[r2SCAN] rhombohedral LaAg8Te6 (R-3), Au substitutional on Ag (7-fold site), 1 in 16: lattice constant a = 7.806 Å, lattice constant c = 23.21 Å, mean distance from the doped site to its 7 nearest neighbours = 2.898 Å, change in volume per atom = -0.535 %
[r2SCAN] tetragonal Ti3Cu2Ga (P4/mmm): lattice constant a = 2.810 Å, lattice constant c = 11.04 Å, density = 6.483 g/cm³, mean distance to the nearest neighbour = 2.693 Å, shortest distance between two atoms = 2.669 Å
[r2SCAN] orthorhombic HfCuGaAl (Pmmm): lattice constant a = 3.937 Å, lattice constant b = 3.941 Å, lattice constant c = 4.044 Å
[r2SCAN] monoclinic CuSi2P3 (Cc): lattice constant a = 6.383 Å, lattice constant b = 11.10 Å, lattice constant c = 6.389 Å
[HSE06] tetragonal CdHg2S3 (I-4m2): lattice constant a = 4.184 Å, lattice constant c = 17.69 Å, density = 6.539 g/cm³, mean distance to the nearest neighbour = 2.557 Å, shortest distance between two atoms = 2.549 Å
[r2SCAN] orthorhombic vanadium monoselenide (VSe) (Cmcm), Au substitutional on vanadium, 1 in 16: lattice constant a = 3.859 Å, lattice constant b = 6.400 Å, lattice constant c = 6.041 Å, mean distance from the doped site to its 6 nearest neighbours = 2.743 Å, change in volume per atom = 1.067 %
[HSE06] triclinic barium cadmium pyrophosphate (BaCdP2O7) (P-1), N substitutional on O (site 2 of 7), 1 in 28: lattice constant a = 5.701 Å, lattice constant b = 7.126 Å, lattice constant c = 7.716 Å, mean distance from the doped site to its nearest neighbour = 1.642 Å, change in volume per atom = 0.985 %
[r2SCAN] wurtzite indium arsenide: lattice constant a = 4.311 Å, lattice constant c = 7.082 Å; vs lab value: a = 4.274 Å (wurtzite)
[r2SCAN] In2AlBAs4 (Amm2), Ga substituting for B, 1 in 4: lattice constant a = 4.027 Å, lattice constant b = 8.061 Å, lattice constant c = 11.61 Å, mean distance from the doped site to its 4 nearest neighbours = 2.535 Å, change in volume per atom = 2.422 %
[r2SCAN] tetragonal La2Cu2Ga (P4/mbm), In substitutional on Ga, 1 in 6: lattice constant a = 7.646 Å, lattice constant c = 3.959 Å, mean distance from the doped site to its 12 nearest neighbours = 3.345 Å, change in volume per atom = 0.961 %
[r2SCAN] Nb3CrAl2C2 (P3m1): lattice constant a = 3.052 Å, lattice constant c = 13.56 Å
[r2SCAN] monoclinic Pb5CdS6 (C2/m), Bi substitutional on Pb (site 3 of 3), 1 in 15: lattice constant a = 7.241 Å, lattice constant b = 12.39 Å, lattice constant c = 7.279 Å, mean distance from the doped site to its 6 nearest neighbours = 2.879 Å, change in volume per atom = -0.192 %
[PBEsol] Ba3Au2Ge4, slab cut parallel to the (001) plane, about 9 Å thick (on the ordered crystal's own axes): lattice constant a = 4.411 Å, lattice constant b = 12.39 Å, mean distance to the nearest neighbour = 2.812 Å, height between the outermost atoms = 6.599 Å
[r2SCAN+rVV10] hexagonal W2MoTe6 (P-6m2), Nb substitutional on Mo, 1 in 4: lattice constant a = 3.551 Å, mean distance from the doped site to its 6 nearest neighbours = 2.766 Å, change in volume per atom = 0.440 %
[r2SCAN] AgCu3Al6 (P3m1), Pd substituting for Cu (site 1 of 3), 1 in 12: lattice constant a = 4.174 Å, lattice constant c = 10.20 Å, mean distance from the doped site to its 11 nearest neighbours = 2.657 Å, change in volume per atom = 0.579 %
[r2SCAN] cubic beryllium oxide (BeO) (Pm-3n), Cl substitutional on O, 1 in 24: lattice constant a = 4.706 Å, mean distance from the doped site to its 4 nearest neighbours = 2.034 Å, change in volume per atom = 4.218 %
[r2SCAN+rVV10] niobium trisulfide-I (P-1), Mn substitutional on Nb (site 2 of 2), 1 in 8: lattice constant a = 5.027 Å, lattice constant b = 6.797 Å, lattice constant c = 9.140 Å, mean distance from the doped site to its 8 nearest neighbours = 2.643 Å, change in volume per atom = 0.815 %
[r2SCAN+D3(BJ)] 2H-molybdenum diselenide, Ru substitutional on Mo, 1 in 8: lattice constant a = 3.315 Å, lattice constant c = 12.92 Å, mean distance from the doped site to its 6 nearest neighbours = 2.498 Å, change in volume per atom = 0.161 %
[r2SCAN+D3(BJ)] rhombohedral Hf3SSe2Te3 (R3): lattice constant a = 6.640 Å, lattice constant c = 19.41 Å, density = 7.448 g/cm³, mean distance to the nearest neighbour = 2.675 Å, mean spacing of the layers = 6.471 Å
[PBEsol] L21 TaCo2Ga, Zr substitutional on Ta, 1 in 8: lattice constant a = 5.892 Å, mean distance from the doped site to its 8 nearest neighbours = 2.605 Å, change in volume per atom = 0.693 %
[r2SCAN] trigonal Pt2In3 (P-3m1), Fe substitutional on In (6-fold site), 5.56% Fe: lattice constant a = 4.539 Å, lattice constant c = 5.572 Å, mean distance from the doped site to its 6 nearest neighbours = 2.684 Å, change in volume per atom = -1.140 %
[r2SCAN] BaCaNi4Ge2 (P-6m2), Cu substituting for Ni (6-fold site), 1 in 16: lattice constant a = 4.098 Å, lattice constant c = 10.47 Å, mean distance from the doped site to its 6 nearest neighbours = 2.457 Å, change in volume per atom = 0.411 %
[r2SCAN] Sr3Hf2O7 (Ccce), S substituting for O (site 2 of 3), 1 in 14: lattice constant a = 5.755 Å, lattice constant b = 22.00 Å, lattice constant c = 5.751 Å, mean distance from the doped site to its nearest neighbour = 2.570 Å, change in volume per atom = 4.233 %
[HSE06] monoclinic Cs15KCd8Pb8 (Cm): lattice constant a = 18.00 Å, lattice constant b = 14.23 Å, lattice constant c = 12.15 Å
[r2SCAN] tetragonal V7Pt (I4/mmm), W substitutional on vanadium (next to 4 Pt and 10 V), 1 in 28: lattice constant a = 4.226 Å, lattice constant c = 12.02 Å, mean distance from the doped site to its 14 nearest neighbours = 2.787 Å, change in volume per atom = 0.623 %
[r2SCAN] rhombohedral Ag6InAl (R-3): lattice constant a = 7.675 Å, lattice constant c = 8.565 Å, density = 8.996 g/cm³, mean distance to the nearest neighbour = 2.730 Å, shortest distance between two atoms = 2.710 Å
[r2SCAN] orthorhombic HfZrNb2Sn2 (Fmm2): lattice constant a = 5.729 Å, lattice constant b = 5.735 Å, lattice constant c = 15.39 Å, density = 9.101 g/cm³, mean distance to the nearest neighbour = 2.894 Å, mean distance from Nb to its 8 nearest neighbours = 2.901 Å
[r2SCAN] monoclinic Cu2CrGaO4 (C2/m): lattice constant a = 5.114 Å, lattice constant b = 2.975 Å, lattice constant c = 11.42 Å
[r2SCAN+D3(BJ)] monoclinic hafnium trisulfide (HfS3) (P2_1/m), Zr substitutional on Hf, 1 in 12: lattice constant a = 5.107 Å, lattice constant b = 3.598 Å, lattice constant c = 8.973 Å, mean distance from the doped site to its 8 nearest neighbours = 2.635 Å, change in volume per atom = 0.207 %
[HSE06] calcium metagermanate wollastonite (P-1), Fe substitutional on Ge (site 3 of 3), 1 in 6: lattice constant a = 7.323 Å, lattice constant b = 7.598 Å, lattice constant c = 8.114 Å, mean distance from the doped site to its 4 nearest neighbours = 1.779 Å, change in volume per atom = -0.006 %
[r2SCAN] 2H delafossite copper aluminum oxide, Tl substitutional on Al, 1 in 18: lattice constant a = 2.882 Å, lattice constant c = 11.31 Å, mean distance from the doped site to its 6 nearest neighbours = 2.175 Å, change in volume per atom = 2.777 %
[r2SCAN] tetragonal Mg4Au3Ga (P4/mmm), Si substitutional on Ga, 1 in 4: lattice constant a = 3.275 Å, lattice constant c = 13.21 Å, mean distance from the doped site to its 14 nearest neighbours = 3.060 Å, change in volume per atom = -0.599 %